Relaxed structures from a DFT study of an N vacancy near the interface of Al2SiO5 on GaN(0001)

They can include metastable forms and reference structures, such as a clean host or a free molecule. Learned potentials proposed many of the starting structures, and made any amorphous part.

A periodic cell (Al60Ga150H8N149O152Si30, charge +2, net moment 1 μB), relaxed in HSE06:
549
Lattice="11.037 11.47 0 -11.92 11.47 0 0.5053 -0.5656 23.5528" pbc="T T T"
N -4.227 8.573 0.022
N 7.219 8.614 0.048
N -10.461 10.141 0.033
N -8.324 12.397 0.049
N 3.14 12.413 0.046
N 0.479 1.667 0.069
N 2.702 3.973 0.107
N -3.391 5.542 0.085
N -1.173 7.833 0.072
N 0.99 10.143 0.052
N -2.09 10.866 0.077
N 9.386 10.876 0.077
N 0.02 13.153 0.078
N 2.259 15.448 0.096
N -3.902 17.043 0.075
N -1.638 19.327 0.07
Ga 3.598 7.533 0.158
Ga -7.823 7.563 0.5
Ga -5.598 9.83 0.539
Ga -3.454 12.195 0.494
Ga 8.027 12.2 0.5
Ga -6.522 12.935 0.508
Ga 4.94 12.983 0.506
Ga -4.362 15.198 0.539
Ga 1.423 5.289 0.648
Ga -1.604 5.998 0.63
Ga -4.774 6.815 0.628
Ga 5.848 9.852 0.569
Ga -8.637 10.557 0.583
Ga 2.794 10.592 0.609
Ga -1.256 14.487 0.639
Ga 7.136 15.201 0.555
Ga 4.071 15.998 0.584
Ga 0.979 16.782 0.633
Ga -2.059 17.483 0.609
Ga -0.784 2.999 0.652
Ga 0.578 8.352 0.673
Ga -2.545 9.077 0.71
Ga -11.795 11.375 0.714
Ga -0.342 11.4 0.722
Ga -9.665 13.652 0.708
Ga 1.791 13.688 0.699
Ga -7.453 15.956 0.719
Ga -5.208 18.34 0.72
Ga 0.153 19.811 0.656
Ga -2.981 20.56 0.724
N 4.828 6.393 0.902
N -3.869 3.736 2.52
N -7.848 7.567 2.509
N -5.611 9.859 2.513
N 5.843 9.863 2.537
N -8.707 10.609 2.547
N -3.434 12.151 2.478
N 8.036 12.157 2.481
N -6.501 12.872 2.487
N 4.959 12.914 2.486
N -4.31 15.202 2.519
N -0.775 2.983 2.596
N 1.467 5.31 2.597
N -1.636 6.037 2.58
N -4.741 6.8 2.582
N 0.584 8.341 2.6
N -2.518 9.095 2.627
N 2.755 10.622 2.565
N -11.815 11.376 2.63
N -0.337 11.379 2.638
N -9.628 13.649 2.627
N 1.853 13.669 2.62
N -1.227 14.451 2.588
N 4.081 15.969 2.552
N 1.002 16.769 2.581
N -2.064 17.505 2.563
N 0.129 19.806 2.585
N -2.962 20.581 2.636
N -7.409 15.837 2.667
N -5.068 18.289 2.661
Ga 5.068 6.175 3.018
Ga -2.559 2.47 3.181
Ga -0.335 4.76 3.233
Ga -3.429 5.52 3.192
Ga -6.526 6.294 3.165
Ga -1.218 7.815 3.246
Ga -4.313 8.582 3.203
Ga 7.194 8.604 3.249
Ga -7.381 9.335 3.169
Ga -10.46 10.113 3.232
Ga -2.123 10.895 3.227
Ga 9.367 10.9 3.227
Ga -5.184 11.625 3.169
Ga 6.289 11.676 3.18
Ga -8.261 12.379 3.2
Ga 3.205 12.431 3.212
Ga -2.997 13.928 3.176
Ga -6.043 14.623 3.204
Ga 5.401 14.707 3.17
Ga 2.321 15.478 3.198
Ga -0.754 16.235 3.21
Ga -3.806 16.962 3.217
Ga 1.46 18.539 3.22
Ga -1.634 19.286 3.226
Ga 0.533 1.689 3.256
Ga 2.746 3.957 3.255
Ga 1.795 7.048 3.313
Ga 4.108 9.48 3.266
Ga 0.998 10.131 3.262
Ga 0.086 13.178 3.253
N 4.937 6.304 5.029
N -2.548 2.464 5.132
N -3.422 5.523 5.145
N -6.523 6.29 5.125
N -7.394 9.348 5.133
N -5.187 11.641 5.129
N 6.282 11.654 5.133
N -2.985 13.925 5.131
N 5.399 14.7 5.125
N 0.541 1.694 5.197
N 2.733 3.981 5.189
N -0.328 4.76 5.169
N 1.868 7.064 5.209
N -1.201 7.828 5.183
N -4.309 8.587 5.153
N 7.164 8.607 5.179
N 4.075 9.363 5.17
N -10.483 10.121 5.178
N 0.993 10.123 5.196
N -2.106 10.884 5.171
N 9.369 10.892 5.168
N -8.279 12.397 5.157
N 3.194 12.402 5.161
N 0.103 13.165 5.195
N -6.065 14.683 5.151
N 2.311 15.46 5.153
N -0.767 16.228 5.155
N -3.857 16.98 5.161
N 1.438 18.533 5.165
N -1.648 19.297 5.17
Ga 4.521 4.51 5.738
Ga 6.709 6.795 5.733
Ga 0.101 -0.093 5.827
Ga 2.315 2.191 5.823
Ga -0.787 2.971 5.796
Ga -3.875 3.736 5.773
Ga 1.43 5.255 5.829
Ga -1.66 6.037 5.789
Ga -4.766 6.8 5.771
Ga -7.827 7.566 5.788
Ga 3.662 7.557 5.785
Ga -2.553 9.099 5.805
Ga 8.941 9.101 5.801
Ga -5.638 9.859 5.787
Ga 5.852 9.878 5.816
Ga -8.713 10.611 5.812
Ga -0.349 11.389 5.839
Ga -3.432 12.155 5.796
Ga 8.05 12.162 5.798
Ga -6.516 12.907 5.788
Ga 4.955 12.932 5.788
Ga 1.871 13.688 5.817
Ga -1.227 14.449 5.789
Ga -4.305 15.193 5.783
Ga 4.076 15.984 5.773
Ga 0.999 16.745 5.788
Ga -2.088 17.506 5.782
Ga 0.123 19.808 5.813
Ga 0.546 8.358 5.857
Ga 2.743 10.637 5.851
N -0.781 2.975 7.742
N -3.876 3.733 7.722
N 4.503 4.515 7.699
N -1.647 6.04 7.726
N -4.771 6.8 7.721
N 6.694 6.794 7.688
N -7.831 7.56 7.731
N 3.645 7.564 7.725
N 8.929 9.095 7.745
N -5.644 9.866 7.738
N -3.422 12.157 7.743
N 8.051 12.16 7.742
N -6.531 12.923 7.73
N 4.939 12.934 7.729
N -1.222 14.447 7.736
N -4.313 15.199 7.726
N 4.064 15.982 7.723
N 0.995 16.746 7.733
N -2.088 17.509 7.718
N 0.083 -0.093 7.786
N 2.306 2.197 7.782
N 1.434 5.277 7.76
N 0.564 8.361 7.795
N -2.547 9.094 7.755
N 5.823 9.874 7.752
N -8.728 10.609 7.775
N 2.743 10.619 7.797
N -0.35 11.377 7.797
N 1.864 13.676 7.781
N 0.124 19.823 7.762
Ga -3.43 5.534 8.313
Ga 7.153 8.572 8.348
Ga -6.097 14.717 8.344
Ga -3.872 17.005 8.293
Ga 0.526 1.693 8.396
Ga -2.544 2.474 8.379
Ga 2.757 3.997 8.384
Ga -0.333 4.758 8.365
Ga -6.533 6.282 8.399
Ga 4.944 6.278 8.386
Ga 1.889 7.063 8.394
Ga -1.211 7.824 8.38
Ga -4.324 8.582 8.375
Ga -7.398 9.321 8.411
Ga 4.066 9.327 8.427
Ga -10.496 10.132 8.442
Ga -2.129 10.872 8.425
Ga 9.345 10.869 8.419
Ga -5.197 11.657 8.354
Ga 6.274 11.673 8.353
Ga -8.274 12.387 8.397
Ga 3.199 12.4 8.419
Ga 0.081 13.171 8.397
Ga -2.98 13.941 8.378
Ga 5.381 14.721 8.366
Ga 2.311 15.479 8.389
Ga -0.765 16.231 8.352
Ga 1.449 18.529 8.377
Ga -1.646 19.294 8.354
Ga 0.984 10.143 8.49
N -3.409 5.546 10.237
N -3.857 17.019 10.218
N -2.531 2.491 10.34
N -0.319 4.753 10.309
N 4.926 6.257 10.341
N 1.886 7.059 10.324
N -1.181 7.811 10.316
N -4.336 8.574 10.318
N 7.133 8.562 10.284
N -5.202 11.687 10.281
N 6.263 11.7 10.273
N -2.973 13.963 10.336
N -6.109 14.736 10.29
N 5.371 14.736 10.311
N -0.756 16.229 10.299
N 1.449 18.529 10.307
N -1.624 19.285 10.286
N 0.509 1.689 10.363
N 2.731 3.991 10.355
N -6.541 6.261 10.357
N -7.4 9.294 10.357
N 4.06 9.3 10.374
N -10.522 10.165 10.445
N -2.167 10.868 10.393
N 9.296 10.86 10.392
N -8.272 12.382 10.362
N 3.193 12.39 10.384
N 0.058 13.165 10.359
N 2.293 15.479 10.355
N 0.971 10.17 10.499
Ga -4.327 15.266 10.84
Ga -2.098 17.511 10.831
Ga 2.298 2.186 10.889
Ga -3.884 3.795 10.861
Ga 1.427 5.297 10.942
Ga -1.656 6.036 10.859
Ga -4.763 6.778 10.892
Ga 6.707 6.773 10.874
Ga -5.64 9.885 10.929
Ga 5.84 9.88 10.88
Ga -6.507 12.938 10.92
Ga 4.957 12.941 10.943
Ga 1.839 13.681 10.887
Ga 0.128 19.791 10.92
Ga -0.777 3.002 10.97
Ga 4.494 4.501 11.017
Ga 0.571 8.324 10.958
Ga -2.569 9.035 11.009
Ga 8.899 9.017 10.985
Ga -8.687 10.58 11.02
Ga 11.032 11.4 11.027
Ga -3.474 12.189 10.964
Ga 7.992 12.186 10.964
Ga -1.222 14.484 10.974
Ga 4.051 15.979 11.036
Ga 0.985 16.778 10.954
Ga -7.848 7.526 11.098
Ga 3.634 7.522 11.098
Ga 2.81 10.597 11.115
Ga -0.443 11.414 11.055
H -2.427 8.784 12.512
H -2.918 20.151 12.477
O 5.992 10.316 12.596
O -3.91 3.831 12.709
O -1.692 5.662 12.703
O -4.626 6.413 12.678
O -5.531 10.331 12.656
O 1.775 13.564 12.745
O -4.35 15.3 12.69
O -2.146 17.159 12.672
O -5.116 17.858 12.658
O 0.467 19.661 12.736
O 2.276 1.968 12.765
O 1.165 5.47 12.834
O 0.909 8.182 12.788
O -8.314 10.371 12.796
O -3.575 12.54 12.839
O 7.887 12.553 12.837
O -6.438 13.302 12.779
O 5.001 13.298 12.803
O 0.725 16.948 12.848
O -0.426 0.378 12.879
O -0.34 3.152 12.876
O 4.132 4.142 12.874
O 3.534 7.085 12.876
O 3.268 10.457 12.888
O -0.858 11.849 12.908
O -0.823 14.645 12.874
O 3.7 15.637 12.903
O 3.098 18.561 12.875
Al -4.786 13.74 13.412
Al 6.656 13.737 13.418
Al 0.613 1.749 13.488
Al -0.338 4.828 13.477
Al -3.289 5.434 13.513
Al 0.152 13.258 13.511
Al -0.801 16.326 13.47
Al -3.739 16.91 13.483
Al -8.02 13.672 13.59
Al 3.404 13.722 13.597
Al 2.085 6.718 13.741
Al 1.692 18.147 13.783
Al -2.436 11.636 13.907
Al 9.045 11.649 13.879
O 8.116 10.094 14.025
Si -5.081 10.061 14.147
O -3.397 10.093 14.097
Si 6.428 10.069 14.084
Si 0.497 8.843 14.216
Si 0.038 20.299 14.15
Al -5.133 7.037 14.278
Al 6.303 7.022 14.258
O -10.328 10.302 14.34
Si -8.746 10.73 14.265
Si 4.196 4.767 14.388
Si 2.836 10.817 14.379
Si 3.813 16.247 14.429
O -1.035 8.917 14.54
O 1.304 10.214 14.451
O -1.484 20.279 14.484
O -3.364 7.035 14.634
O -5.573 8.623 14.648
O 5.934 8.639 14.623
O -8.168 12.22 14.642
O -3.845 18.488 14.595
O 2.996 12.384 14.651
O 5.477 5.589 14.816
Al 8.774 8.609 14.849
O -3.15 15.956 14.839
O 5.103 17.066 14.827
O -2.714 4.484 14.884
Al -2.695 8.64 14.945
O 2.88 5.533 15.045
O 0.887 1.69 15.148
O 1.111 7.555 15.09
O 6.009 11.192 15.131
O -4.823 13.816 15.095
O 6.699 13.872 15.093
O -7.967 14.723 15.085
O 3.631 14.738 15.123
O 2.488 16.994 15.08
O 0.722 19.081 15.073
O -5.528 11.153 15.222
O 0.311 13.182 15.179
O -0.735 16.785 15.23
O -0.265 5.231 15.257
O -2.238 12.197 15.495
O 9.353 12.211 15.458
O -8.166 10.131 15.709
O 3.531 10.302 15.836
Si -1.686 4.747 16.017
Si -2.157 16.268 16
Al -6.888 11.473 16.177
Al 0.069 6.782 16.444
O 8.619 9.214 16.427
Al -0.342 18.254 16.41
Al 1.016 0.756 16.527
O -2.955 9.145 16.54
Al 5.142 11.13 16.612
Al 0.598 12.337 16.59
Si -5.239 13.925 16.591
Si 6.226 13.93 16.575
Al 3.167 13.878 16.719
O -1.352 3.353 16.839
O 4.864 13.008 16.818
O -6.721 13.176 16.811
Al -8.45 13.997 16.753
O 1.787 3.505 16.947
Al 2.736 5.118 16.864
O -10.769 10.521 16.885
O 0.754 10.616 16.892
O -1.81 14.939 16.855
O 1.301 14.987 16.935
Al 2.314 16.504 16.942
O -2.25 17.638 16.903
O -1.739 6.098 16.958
Al 9.04 12.822 16.993
Al -2.517 12.615 17.089
O -9.229 12.402 17.173
O -5.278 15.4 17.189
O 6.129 15.371 17.236
Al -8.915 10.52 17.322
O 2.236 12.475 17.302
O 1.454 6.205 17.417
O -0.288 8.183 17.422
Al 2.646 10.681 17.385
O 1.024 17.674 17.398
O 3.896 6.776 17.523
O 7.343 13.113 17.529
O -0.798 19.589 17.452
O 6.75 6.893 17.565
O -4.194 13.1 17.615
Al 0.245 3.212 17.675
O 3.969 4.03 17.672
O 6.538 10.189 17.729
Al -0.246 14.751 17.675
O 3.53 15.331 17.749
O 3.45 18.022 17.663
Si 8.135 9.728 17.819
O -0.149 1.376 17.86
O -4.751 6.813 17.861
O -7.259 10.761 17.913
O -0.634 12.892 17.891
Si 0.402 9.467 17.993
Si -3.22 9.58 18.03
Si -0.096 20.86 18.018
O 2.037 9.1 18.201
O 4.212 10.847 18.194
O -2.439 11.132 18.241
O 8.932 11.212 18.208
Al -3.457 18.272 18.159
O 1.546 20.5 18.22
Al -3.001 6.682 18.259
Si 5.339 7.064 18.277
O -4.711 10.032 18.309
Al 2.425 7.377 18.386
Si -6.194 6.836 18.546
Al -6.396 15.615 18.473
Al 1.993 18.769 18.454
Al 5.069 15.511 18.606
O 8.41 8.486 18.836
O -2.758 8.302 18.925
Al -6.212 9.902 19.032
O -0.121 4.066 19.139
O -0.575 15.655 19.13
O 5.026 8.366 19.201
Al 5.465 10.141 19.187
O -0.705 21.669 19.233
O -2.619 5.241 19.257
O 5.387 5.723 19.316
O -6.714 8.219 19.282
O -0.173 10.24 19.253
Al 10.302 11.638 19.254
Al -1.118 11.668 19.289
O -3.091 16.866 19.274
Al 7.113 13.212 19.386
O -2.721 14.115 19.445
O -2.278 2.507 19.47
Al -4.387 13.486 19.478
O 4.877 17.006 19.572
Si -1.669 4.049 19.651
O 5.764 14.279 19.654
O -5.836 14.467 19.659
Si -2.114 15.655 19.652
O 2.244 6.931 20
O 6.678 11.559 19.956
O 1.644 18.449 20.066
O -4.274 12.018 20.459
O -0.782 0.905 20.911
O -6.015 10.136 20.863
O -1.22 12.445 20.909
Al 5.557 6.061 21.017
O 5.337 10.089 21.064
O 1.436 2.569 21.333
O -1.301 3.81 21.282
O 2.394 4.705 21.314
O -2.051 7.176 21.347
O -5.119 7.498 21.284
O 6.334 7.561 21.336
O -8.496 9.142 21.328
O -10.178 11.111 21.296
O 1.277 11.123 21.346
O 0.999 14.063 21.33
O -1.742 15.354 21.275
O 1.909 16.215 21.324
O -2.514 18.81 21.319
O 2.901 9.078 21.351
O -3.388 9.768 21.354
O 8.03 9.875 21.364
O 7.233 13.445 21.351
O 4.18 14.095 21.428
O -4.235 14.238 21.393
Al -2.029 2.142 21.54
Al -5.822 5.881 21.516
O 0.432 6.054 21.464
Si 2.309 6.331 21.478
Al -6.829 8.494 21.462
O 0.249 8.629 21.455
Al 4.573 8.564 21.543
Si -4.599 10.806 21.457
Si 6.759 10.837 21.482
Al -2.532 13.694 21.492
O -7.347 13.844 21.464
Si 5.808 14.415 21.519
O 6.259 15.959 21.504
O -0.122 17.523 21.493
Si 1.987 17.84 21.508
O 3.616 18.195 21.53
O -0.168 20.124 21.459
Al 0.502 4.193 21.597
Al 0.044 15.726 21.585
O 4.045 6.737 21.661
Al -3.517 8.067 21.664
Al 7.942 8.163 21.701
Si -5.841 14.52 21.653
Al 0.837 0.992 21.769
Al 3.088 3.167 21.817
Si -9.925 9.613 21.81
Si 1.497 9.62 21.831
Al 0.376 12.506 21.777
Al 2.623 14.693 21.804
O -6.032 16.119 21.84
Si -0.571 7.3 21.88
Si -1.022 18.806 21.869
H -2.924 4.998 22.62
H -1.594 10.229 22.612
H 9.898 10.236 22.613
H -7.852 11.868 22.583
H 3.592 11.854 22.581
H -3.393 16.498 22.61
N -4.716 11.105 23.249
N 6.729 11.136 23.263
N -2.002 1.935 23.434
N 2.264 6.521 23.365
N -6.814 8.77 23.444
N -2.478 13.406 23.404
N 5.881 14.169 23.424
N 1.882 18.008 23.376
N 0.225 4.176 23.524
N -5.994 5.723 23.527
N 4.612 8.784 23.501
N -5.657 14.174 23.499
N -0.233 15.655 23.525
